[PET-OMAD-S (machine-learned potential)] (010)-oriented Cd2 Hg2 Mg1 Te5 surface in Imm2, 9.2 Å thin film: surface energy σ = 0.2 J/m2
[AM05] (100)-oriented Ag4 Au1 Pd1 surface in C2/m, 12.8 Å thin film (remark: doubtful: it includes the strain energy of another functional's geometry): surface energy σ = 1.3 J/m2